Calculated properties

Task: estimate the r²SCAN+rVV10 result for OH adsorbed on the clean Pd(111) surface (coverage 0.95 per nm², intact).
Answer: shortest bond from adsorbate O to surface Pd 2.14 Å and largest change in O-H bond length on adsorption -0.010 Å